[rev-vdW-DF2//r²SCAN+rVV10] α-quartz SiO₂(0001) with a geminal silanol density of 9.7 nm⁻², etch step (*O)2SiF2 + HCl(g) + H2O(g) → (*O)SiClF2 + *OH + H2O(g) (HCl breaking the Si-O back bond, with H2O as the proton's relay), A_cell = 1.44 nm² (remark: not checked against measurements): reaction energy (from the separated reactants to the separated products) = 0.67 eV, reaction energy (from the separated reactants to the separated products, at the best site found) = 0.22 eV, reaction energy (from the separated reactants to the adsorbed products, before desorption) = 0.12 eV
[transition-state theory on HSE06-D3(BJ)//r²SCAN+rVV10] a-Si₃N₄ with 4.3 NH₂/nm² and 4.3 NH/nm², RuO4 adsorbed on a full inhibitor layer of acetic acid (bound by AcOH + NH2* → C2H3O2* + NH3; 4.3 per nm²), in-plane cell area 1.16 nm² (remark: not checked against measurements; one patch of a glass that a learned potential made; the slab has a lower form; with estimated vibrations): Arrhenius activation energy of molecular desorption (250 °C) = 0.54 eV, log10 of the rate constant of molecular desorption in s⁻¹ (150 °C) = 8.9, log10 of the rate constant of molecular desorption in s⁻¹ (250 °C) = 10.2, log10 of the rate constant of molecular desorption in s⁻¹ (350 °C) = 11.0
[PBEsol on rescaled r²SCAN geometries] titanium aluminide (TiAl) (P4/mmm), Pᵢ diffusion (remark: not checked against measurements; run without spin, though r2SCAN would give the crystal moments): migration barrier for diffusion in three dimensions (without zero-point energy) = 1.69 eV, migration barrier for diffusion in three dimensions (with zero-point energy from r2SCAN) = 1.65 eV
[optB88-vdW//r²SCAN+rVV10] clean (111) surface of copper, reaction Hf(NMe2)4 → Hf(NMe2)3* + NMe2* (Hf(NMe2)4 = tetrakis(dimethylamido)hafnium) at a full inhibitor layer of methanesulfonic acid (bound by MeSO3H → CH3SO3* + ½ H2; 5.4 per nm²), in-plane cell area 1.48 nm² (remark: not checked against measurements; other bonds change too; the inhibitors move aside, over an unknown barrier; the reference layer relaxed to a lower form): reaction energy (from the separated reactants to the adsorbed products) = 0.06 eV
[r²SCAN] 4H-silicon carbide (P6₃mc), substitutional O impurity at the C site neighboring F at an interstitial site (O_{C}–Fᵢ), lowest formation energy configuration for each q (remark: not checked against measurements): relaxation volume (charge 0) = 11.0 Å³, slope of the formation energy with tensile biaxial strain in the (001) plane (charge 0) = -235 meV/%, slope of the formation energy with tensile strain under uniaxial stress along [100] (charge 0, minimum over orientations) = -132 meV/%, slope of the formation energy with tensile strain under uniaxial stress along [100] (charge 0, maximum over orientations) = -18 meV/%
[r²SCAN] amorphous InGaZnO₄ generated with a cooling rate of 3 K/ps, O atom (bonded to 1 In, 1 Ga and 1 Zn; 3.40 Å from the defect) at interstitial H (charge -1; as H on metal; nearest metals Zn at 1.7 Å, Ga at 1.8 Å, Ga at 3.0 Å, Zn at 3.3 Å and Ga at 3.3 Å) (remark: such values missed their lab check; a learned potential made the glass; usually not the lowest form at this charge; includes a lasting rearrangement of the glass): quadrupole coupling C_Q of ¹⁷O = 5.49 MHz, field-gradient asymmetry η = 0.55
[transition-state theory on r²SCAN+rVV10] clean (110) surface of molybdenum, reaction MoOCl4 → MoCl4* + O* at a full inhibitor layer of butanal (bound by butanal → C4H7O* + ½ H2; 5.9 per nm²), 1.54 nm² slab cell, gas phase at 10 Pa (remark: not checked against measurements; a product has no bond to the surface, and might desorb; an unconfirmed saddle; each molecule is taken to wait as the bound ion; its electronic state is in doubt; the adsorbed precursor is ionized, so this holds only at about one per cell; the product can fall back, so it assumes a further step that takes 1 s; with estimated vibrations): log10 of the net rate per site in s⁻¹, ignoring competing reactions (250 °C) = -6.5, log10 of the net rate per site in s⁻¹, ignoring competing reactions (400 °C) = -2.4, log10 of the net rate per site in s⁻¹, ignoring competing reactions (550 °C) = -2.3
[HSE06] ferroelectric orthorhombic hafnium oxide, Pd at an interstitial site (Pdᵢ), chemical potentials referenced to the elemental phases (remark: a lower state may be missing; a hybrid suits this metal reservoir poorly; not checked against measurements): formation energy with Fermi level at valence band top (charge -2) = 15.07 eV, formation energy with Fermi level at valence band top (charge -4) = 26.18 eV
[PBEsol on r²SCAN+rVV10 geometries] a shorted capacitor of polar (Pca21) Hf0.5Zr0.5O2 (001) between Mo(110) electrodes, 8 cation planes thick, ordered alloy, bcc Mo strained to fit the film, abrupt single-domain model, polarization counted from cubic fluorite, with W in place of all the outermost cations and 1 O added for each outermost cation at its top interface, at the top electrode (remark: the same calculation in r2SCAN+rVV10 missed its lab check; includes any change in the interface's bonding): change in the electron barrier on polarization switching (pointing away from the electrode minus toward it) = 0.76 eV
[HSE06 on r²SCAN+rVV10 geometries] Ce-doped tetragonal Hf₀.₂₅Zr₀.₇₅O₂ (P42/nmc) with 6.25% of the cation sites substituted, fully relaxed, single Zr₂₃Hf₇Ce₂O₆₄ SQS (remark: the same calculation in r2SCAN+rVV10 missed its lab check): energy relative to the polar Pca21 phase = 31.9 meV per formula unit
[r²SCAN] W substituting for Al at the (101)[010] symmetric tilt grain boundary in θ-CuAl2, substituting for Al 2.4 Å from the boundary plane, one solute atom per 0.92 nm² (remark: not checked against measurements; a lower structure of the clean boundary exists): segregation energy from a substitutional site in bulk CuAl2 (negative if bound) = -0.10 eV
[PBE0-D3(BJ)] gas-phase reaction SiMe(NMe2)3 + NH3 → Si(NH2)(NMe2)3 + CH4 (remark: not checked against measurements; the barrier from the reactants' complex may be much higher): activation enthalpy at 298 K (one step, from separated reactants) = 219.4 kJ/mol, activation entropy at 298 K and 1 bar (one step, from separated reactants) = -165 J/(mol K)
[r²SCAN+rVV10] Si(100)(2×1)-Cl, one Cl atop each dimer atom, etch step (*Si)SiCl3 → *SiCl + SiCl2(g) (SiCl2 leaving; once the site has reacted with 2 Cl2; Ge in place of one of the site's Si neighbours), 1.18 nm² slab cell (remark: this method missed its lab check on desorption; includes the strain of a crowded layer): reaction energy (to the separated products) = 0.93 eV, desorption energy of the gaseous product = 0.24 eV
[PBEsol (partly with r²SCAN force constants) + T-matrix and Boltzmann transport] beta-Ga2O3 (C2/m), Si on Ga's site, tetrahedral Ga site, charge +1, no free-carrier scattering, averaged over directions (remark: the same calculation in r2SCAN missed its lab check on dopants that give free carriers; the defect's scattering is probably a little low): lattice thermal conductivity at 300 K (1e17 defects/cm³) = 17.0 W/(m K), lattice thermal conductivity at 300 K (1e18 defects/cm³) = 16.9 W/(m K), lattice thermal conductivity at 300 K (1e19 defects/cm³) = 16.8 W/(m K), lattice thermal conductivity at 300 K (1e20 defects/cm³) = 15.3 W/(m K), lattice thermal conductivity at 300 K (1e21 defects/cm³) = 10.1 W/(m K)
[r²SCAN+rVV10] single Nb atom on freestanding 1H-MoSe₂ monolayer with two adjacent Se column vacancies (four Se atoms missing) (remark: this method missed its lab check): binding energy (at its deepest site, against the free atom, positive if bound) = 6.52 eV, energy relative to the free atom (at the transition state for passing through) = -5.66 eV, energy relative to bulk Nb (at its deepest site) = 0.24 eV, energy relative to bulk Nb (at the transition state for passing through) = 1.10 eV, energy relative to an adatom on the pristine sheet (at its deepest site) = -4.33 eV, energy relative to an adatom on the pristine sheet (at the transition state for passing through) = -3.47 eV
[r²SCAN+rVV10] clean (0001) surface of ruthenium, tricarbonyl(2,3-dimethylbutadiene)ruthenium adsorbed on a full inhibitor layer of trimethoxy(propyl)silane (bound by Si(nPr)(OMe)3 → SiC6H15O3* + ½ H2; 1.9 per nm²), in-plane cell area 1.57 nm² (remark: not checked against measurements): molecular adsorption energy (negative if bound) = -0.56 eV
[r²SCAN on HSE06 geometries] ordered Hf₀.₅Zr₀.₅O₂ (Pc), substitutional C impurity at the O site (C_{O}), polar orthorhombic phase, Hf and Zr in alternate (001) planes, charge +1, spin 1/2, on the O site with 2 Hf and 2 Zr at a mean 2.19 Å, about C1 symmetry, nucleus: Zr with 7 O at 2.04 to 2.27 Å, 4.52 Å from the atom with the most spin (remark: this charge is never the stable one): quadrupole coupling eQVzz/h of ⁹¹Zr = -18.9 MHz, net spin on the atom (in its Voronoi cell) = 0.006 electrons
[r²SCAN] TiN (Fm-3m), slip by 1/2[1-10] on (110): slip vector length = 2.993 Å
[r²SCAN] amorphous multicomponent oxide with In, Ga and Zn cations in a mole ratio of 1:1:4, Zn atom (bonded to 4 O at 1.89 to 2.04 Å), defect-free quenched configuration #3 (remark: such values missed their lab check; a learned potential made the glass): quadrupole coupling C_Q of ⁶⁷Zn = -24.8 MHz, field-gradient asymmetry η = 0.10
[r²SCAN+rVV10//rev-vdW-DF2] scission of IrF* into Ir* and F* on an IrAl(110) surface exposing both Al and Ir (remark: this method puts whole depositions too far uphill): reaction energy (each species adsorbed separately) = 0.35 eV
[LAK ΔSCF on r²SCAN geometries] pair of W(110) electrodes separated by amorphous Al₂O₃, O atom (bonded to 1 Al at 1.82 Å and 3 W at 2.19 to 2.28 Å; 1.5 Å outside the electrode's outer plane) in a stack (remark: atoms' shifts narrowly missed their lab check; one small model of the interface; the stack has a lower, rebuilt form; the oxide's binding energies are probably too high): core-level O 1s binding energy (from the Fermi level, calibrated to one measured line) = 531.36 eV
[B2GP-PLYP-D3(BJ)//ωB97X-D3(BJ)] gas-phase dissociation Ta(O)Me2 → Ta(O)Me + CH3 (remark: not checked against measurements): bond dissociation energy at 0 K = 3.35 eV
[PBE0-D3(BJ)/SMD//B3LYP-D4 with 12 explicit outer waters] formation of [Mn(NH₃)(H₂O)₅]³⁺ from [Mn(H₂O)₆]³⁺ and NH₃ in water with loss of H₂O (remark: the same calculation in ωB97M-V/SMD missed its lab check; the method's mean absolute error on like measurements is 2.2 log units): log10 of the binding constant at 25 °C = 6.5
[HSE06] zinc oxide (ZnO), substitutional vanadium impurity at the Zn site, charge +2, spin 1/2, about Cs symmetry, nucleus: Zn with 4 O at 1.94 to 2.10 Å, 3.28 Å from the atom with the most spin, mean of 4 alike (remark: the isotropic part lacks core polarization): principal ⁶⁷Zn hyperfine value (smallest in size) = 3.87 MHz, principal ⁶⁷Zn hyperfine value (middle in size) = 3.98 MHz, principal ⁶⁷Zn hyperfine value (largest in size) = 4.87 MHz